First-principles data

Calculations on an In atom (bonded to 5 O; to 6 O without the defect; 2.41 Å from the defect) at an O vacancy (charge 0; the missing O was bonded to 4 In; nearest metals In at 1.8 Å, In at 1.9 Å, In at 2.4 Å, In at 2.5 Å and Ga at 3.5 Å) in amorphous indium gallium oxide with an atomic In:Ga ratio of 2:1 with r²SCAN (remark: such values missed their lab check, which had only other elements; a learned potential made the glass; the sign means little, as η is near 1) yield a ¹¹⁵In nuclear quadrupole coupling constant (C_Q) of -264 MHz and an electric-field-gradient (EFG) asymmetry η of 0.99.
With LAK on r²SCAN geometries, we obtain for an In atom (with a share of the trapped electrons; neighbours O at 2.07, 2.10 and 2.19 Å; nearest metal In at 2.92 Å; 1.41 Å from the defect) at an O vacancy (charge 0; the missing O was bonded to 4 In; nearest metals In at 1.4 Å, In at 2.0 Å, In at 2.4 Å, In at 2.5 Å and Zn at 3.3 Å) in amorphous indium zinc oxide with an atomic In:Zn ratio of 1:1 (remark: such values missed their lab check, which had only other elements; a learned potential made the glass) a ¹¹⁵In nuclear quadrupole coupling constant (C_Q) of -225 MHz and an electric-field-gradient (EFG) asymmetry η of 0.71.